Computed values

HISS+SOC predicts that an isolated sheet of sodium tin tribromide (NaSnBr₃) has an ionization potential (IP) of 7.00 eV.

TASK gives a S atom occupying a Cl lattice site in a sheet of tungsten dioxydichloride (WO₂Cl₂) (dopant: S, 25%) (remark: doubtful) an ionization potential (IP) of 7.55 eV.